Simulation summary

## tetragonal CdIn₂SiAs₄ in I4̄2m
hybrid DFT (HSE06) results
calculated Eg: 0.98 eV

## C6H10MnN8O in P-1
r²SCAN+rVV10 results
calculated Eg: 1.12 eV

## tetragonal CeNdO₂Cl₂ in P4mm
hybrid DFT (HSE06) results
remark: 4f levels left out
calculated Eg: 3.44 eV

## tetragonal AgGa₂S₄ in P4̄2m
hybrid DFT (HSE06) results
calculated Eg: 0.00 eV

## orthorhombic LiNdTi₂O₆ in Pmc2₁
hybrid DFT (HSE06) results
remark: 4f levels left out
calculated Eg: 4.72 eV

## orthorhombic Sr₃BiO₃Cl₃ in Pnma
hybrid DFT (HSE06) results
calculated Eg: 5.21 eV

## trigonal Rb₂CmBr₆ in P3̄m1
hybrid DFT (HSE06) results
calculated Eg: 0.00 eV

## orthorhombic SiS₂ in Pna2₁
hybrid DFT (HSE06) results
calculated Eg: 4.18 eV